First-principles data

- Ag16Ga15AlSe24S8 in P1, (1-11) surface: r2SCAN (remark: perhaps lowered by a distortion) surface energy 0.53 J/m²